Crystal, Symmetry, Case, Theory, Site spin magnetisation (Voronoi-cell integration) [electrons]
4H-carborundum, "P6₃mc, No. 186", "Cl_{C}-Fᵢ, 4H polytype, charge +1, spin 1/2, on the hexagonal site of C, about C1 symmetry, nucleus: Si with 4 C at 1.87 to 1.90 Å, 3.15 Å from the atom with the most spin", DD-PBE0 on HSE06 geometries, 0.013